Computed values

With GGA-PBEsol, we obtain for monoclinic CsBi4Te6 (cesium bismuth telluride) in C2/m, no. 12 ((100) biaxial strain, ε = -1%) (remark: doubtful: the gap is so narrow that the bands may be inverted) a reciprocal of the direction-averaged inverse hole effective mass of 0.100 m_0.
With GGA-PBEsol, we obtain for tetragonal Al2CS in I-42d, no. 122 (remark: doubtful) a reciprocal of the direction-averaged inverse hole effective mass of 0.487 m_0.